First-principles data

- ordered CdS0.25Se0.25Te0.5 (Amm2): mBEEF directionally averaged hole effective mass (harmonic mean) 0.253 m_e